| formula | space group | case | method | result |
|---|---|---|---|---|
| NbMo3 | P4/mmm | - | optB86b-vdW | DOS within ~0.4 eV of EF 0.554 states/eV per atom |
| Fe2PtPdGe2 | P4mm | - | WC | DOS within ~0.4 eV of EF 0.731 states/eV per atom; near-EF spin polarization -68.41 %; maximum spin magnetic moment on a single atom 1.910 μ_B; magneto-crystalline anisotropy energy per atom (positive values indicate an easy axis) 0.185 meV atom⁻¹; magnetocrystalline anisotropy energy per unit volume (positive values favor an easy axis) 2.152 MJ/m³; orbital magnetic moment of the most magnetic element 0.054 μ_B |
| V2Ru2CoNiPt2 | Pmmm | periodic 2/2 multilayer | TM | DOS within ~0.4 eV of EF 0.875 states/eV per atom |
| LaRuIrAsSi | P4mm | periodic 2/2 multilayer | r²SCAN | DOS within ~0.4 eV of EF 0.448 states/eV per atom |
| L21 TiCo2Si | - | - | r²SCAN | DOS within ~0.4 eV of EF 0.219 states/eV per atom; near-EF spin polarization 98.86 %; maximum spin magnetic moment on a single atom 1.151 μ_B |
| Ca2Co2SnSi | P4mm | 1 + 1 superlattice | HSEsol | DOS within ~0.4 eV of EF 0.341 states/eV per atom |
| NbC | P-6m2 | - | AM05 | DOS within ~0.4 eV of EF 0.763 states/eV per atom |
| Zr2TiSnS2Se6 | Cm | periodic 1/1 multilayer | rVV10 | DOS within ~0.4 eV of EF 0.227 states/eV per atom |